Compound, Space group, Functional, Result
RhW2B2, Immm, DFT (r2SCAN), reflectance (450 nm) 54 %; reflectance (550 nm) 58 %; reflectance (633 nm) 60 %; reflectance (650 nm) 60 %
RuInI6, C2, r²SCAN+rVV10, electron mass within layers 3.1 m_e; electron density of states mass 3.7 m_e; effective density of conduction states at 300 K 1.8e+20 per cm³; distance to the next conduction band of its spin 1.22 eV; distance to the conduction bottom of the other spin 1.16 eV; hole mass 2.4 m_e